Simulation summary

Within HSE06 (partly with r²SCAN force constants) + T-matrix and Boltzmann transport, a Gd-for-Ga substitution in ZnInGaO4 (#160) (ordered approximant, 1×10²⁶ neutral defects/m³) (remark: the same calculation in r2SCAN missed its lab check; the real, disordered material conducts heat much less well) is found to have a mean phonon-defect scattering rate (0.5 THz) of 0.014 ns⁻¹, a mean phonon-defect scattering rate (1 THz) of 0.31 ns⁻¹, a mean phonon-defect scattering rate (1.5 THz) of 2.9 ns⁻¹, a mean phonon-defect scattering rate (2 THz) of 24 ns⁻¹, a mean phonon-defect scattering rate (3 THz) of 59 ns⁻¹ and a mean phonon-defect scattering rate (4 THz) of 33 ns⁻¹.
Within r²SCAN + T-matrix and Boltzmann transport, a Sr-for-Zn substitution in wurtzite ZnO (#186) (1 × 10²⁰ neutral defects per cubic centimeter) (remark: this method missed its lab check) is found to have a mean phonon-defect scattering rate (1.5 THz) of 34 ns⁻¹, a mean phonon-defect scattering rate (2 THz) of 130 ns⁻¹, a mean phonon-defect scattering rate (3 THz) of 49 ns⁻¹ and a mean phonon-defect scattering rate (4 THz) of 30 ns⁻¹.
A Fe-for-C substitution in 4H-SiC (#186) (4H polytype, quasi-cubic (k) C site, q = +1, 1 unpaired electron, Fe relaxed off-site into an interstitial-plus-vacancy-like configuration, no free-carrier scattering, 1×10²⁰ cm⁻³) was studied in HSE06 (partly with r²SCAN force constants) + T-matrix and Boltzmann transport (remark: the same calculation in r2SCAN missed its lab check on dopants that give free carriers; the defect's scattering is probably a little low; leaves out scattering by the defect's spin or reorientation; from a small supercell, whose images affect the defect strongly), where its mean phonon-defect scattering rate (2 THz) equals 0.77 ns⁻¹, its mean phonon-defect scattering rate (3 THz) equals 8.2 ns⁻¹, its mean phonon-defect scattering rate (4 THz) equals 240 ns⁻¹, its mean phonon-defect scattering rate (6 THz) equals 190 ns⁻¹, its mean phonon-defect scattering rate (8 THz) equals 170 ns⁻¹ and its mean phonon-defect scattering rate (12 THz) equals 150 ns⁻¹.